Crystal & Symmetry & System & Theory & Remark & Result & measured \\
\hline
PdRh$_3$ & Pm$\bar{3}$m, cubic & - & MACE-MPA-0 (machine-learned potential) & - & ΔH$_f$ 0.09 eV atom⁻¹ & - \\
Ti2NbCN2 & I4/mmm & on the lattice of Ti2HfCN2 & PBEsol & - & intrinsic resistivity at 300 K 23.7 μΩ cm & - \\
D022 NbAl3 & I4/mmm & at 15 GPa & r²SCAN & doubtful & phonon-induced electrical resistivity parallel to the basal plane at room temperature 14.18 μΩ cm; phonon-limited resistivity along the c axis at room temperature 13.00 μΩ cm; dimensionless electron–phonon coupling λ$_{el}$-ph 0.044; average distance an electron travels between collisions at room temperature 72.83 nm & - \\
Al3NP2 & Imm2 & - & PET-OMat-S (machine-learned potential) & - & volume per atom 16.8 Å3/atom & - \\
zircon-type LuVO4 & I41/amd & at 6 GPa & HSE06 & - & computed E$_g$^dir 4.499 eV & LuVO4 (I41/amd) at ambient pressure: band gap 3.8 eV (single crystal) \\
B2 ruthenium aluminide & - & - & r²SCAN & - & electronic DOS in a window of about ±0.2 eV centered on the Fermi energy 0.758 states/eV per atom; average Fermi velocity 5.785 10⁵ m/s & - \\
B$_8$P$_7$N & P3m1, trigonal & - & PET-OMAD-S (machine-learned potential) & doubtful & average lattice thermal conductivity at room temperature 185.1 W/m-K; basal-plane (⊥ c) lattice thermal conductivity at room temperature 179.2 W/m-K; lattice thermal conductivity in the c direction at room temperature 196.8 W/m-K; average lattice thermal conductivity of the isotopically pure crystal at room temperature 196.3 W/m-K & - \\
lithium iodide (LiI) & Fm$\bar{3}$m, cubic & +2% axial strain along [001] at fixed cross-section & GW (G0W0@PBE) & - & computed E$_g$ 6.00 eV & unstrained LiI (rock salt, Fm-3m): band gap 6.1 eV (mostly low-temperature values) \\
L12 ScGa$_3$ & - & lattice fixed to that of ScAl$_3$ & PBEsol & - & intrinsic resistivity at 300 K 12.9 μΩ cm & - \\
CaGaO & P4/nmm & - & r²SCAN & - & ΔH$_f$ -1.88 eV atom⁻¹ & - \\
InScN$_2$ & P$\bar{4}$m2, tetragonal & - & GW (G0W0@PBE) & - & computed E$_g$^dir 2.751 eV & - \\
NaAlSi & P4/nmm, tetragonal & ε$_{biax}$ = +1% in the (001) plane & PBEsol & - & perpendicular strain ε$_⊥$ along the (001) normal -0.586 % & - \\
macedonite (lead titanate) & - & external pressure of 4 GPa & PBEsol & - & computed E$_g$ 1.57 eV & - \\
bcc tantalum & - & ε$_{biax}$ = -1% in the (001) plane & spline MEAM (force field) & - & total energy per atom referenced to zero strain 2.745 meV atom⁻¹; mean in-plane stress σ$_∥$ (positive = tensile) -2.436 GPa & - \\
matlockite-type SrFBr & - & - & LDA & - & computed E$_g$^dir 4.883 eV & - \\
beta-brass (CuZn) & Pm$\bar{3}$m, cubic & - & PBEsol & without LO-TO splitting & highest-frequency Γ mode without LO–TO splitting 212 cm⁻¹ & - \\
NbRu$_2$Al & P4/mmm, tetragonal & - & PBEsol & - & bulk elastic modulus 239 GPa & - \\
HfZn$_3$ & Fm$\bar{3}$m, cubic & - & PBEsol & - & electronic DOS in a window of about ±0.2 eV centered on the Fermi energy 0.271 states/eV per atom; average Fermi velocity 5.778 10⁵ m/s; VRH shear modulus G 32.76 GPa; E$_{Hill}$ 89.58 GPa; direction-averaged ω$_p$ 4.367 eV; bulk resistivity × MFP, directional mean 17.81 10⁻¹⁶ Ω m² & - \\
LiAg7 & Fm-3m & - & PBEsol & without LO-TO splitting & highest-frequency Γ mode without LO–TO splitting 291 cm⁻¹ & - \\
NiAs-type SnCu & P63/mmc & at 2 GPa & r²SCAN & - & computed E$_g$ 0.00 eV & - \\
LaNi$_2$Ge$_2$ & I4/mmm, tetragonal & - & PBEsol & - & electronic DOS in a window of about ±0.2 eV centered on the Fermi energy 0.783 states/eV per atom & - \\
sudburyite (PdSb) & P63/mmc & - & PBEsol & - & c$_{13}$ 90.97 GPa; c$_{33}$ 187.8 GPa; c$_{44}$ 45.01 GPa; Poisson's ratio from the Hill-averaged bulk and shear moduli 0.371; longitudinal sound velocity v$_l$ (polycrystalline) 4.230 km s⁻¹; transverse sound velocity v$_t$ of the polycrystalline aggregate 1.916 km s⁻¹ & - \\
CN$_2$Ta$_2$W & P$\bar{6}$m2 & - & PET-MAD-S 1.6 (machine-learned potential) & without LO-TO splitting & highest-frequency Γ mode without LO–TO splitting 738 cm⁻¹ & - \\
B3 aluminum arsenide & - & ε$_{biax}$ = +1.5% in the (110) plane & PBE & - & computed E$_g$^dir 1.475 eV & unstrained AlAs (zincblende, F-43m): smallest direct gap 2.95 eV (300 K) \\